Simulation summary

formula, symmetry, case, functional, remark, result, experiment
(010) Ag2CoCu surface, "C2/m, #12", 6.7 Å film, DFT (PBEsol), -, surface energy 1.33 J/m2, -
AlGa2Li3S6, "C2, #5", -, PBE+D3(BJ), -, volume 18.6 Å³/atom, -
(11-20) 4H-SZn surface, -, 9.5 Å film, HSE06@PBE, -, ionization potential 6.94 eV, SZn (phase not stated): ionisation energy 7.6 eV
GeNiPd, "P3m1, #156", -, DFT (PBE), -, lattice constant a 4.078 Å; lattice constant c 5.926 Å; density 9.251 g/cm³; mean distance to the nearest neighbour 2.433 Å; shortest distance between two atoms 2.321 Å, "GeNiPd (PbFCl type, P4/nmm): density 9.74 g/cm³ (X-ray density, X-ray diffraction)"
(11-20) CGe2Si3 surface, "P3m1, #156", 9.1 Å film, DFT-LDA, doubtful: it includes the strain energy of another functional's geometry, surface energy 0.79 J/m2, -
(010) AsSZn surface, "Pnma, #62", 7.4 Å film, DFT (PBEsol), -, surface energy 0.42 J/m2, -
(11-20) hexagonal La2O2S surface, "P-3m1, #164", 6.1 Å film, optB86b-vdW, -, calculated smallest direct gap 2.117 eV, -
MoSSe3W, "Cm, #8", "2D form, 2 layers", PBE+D3(BJ), -, ionization potential 5.31 eV, -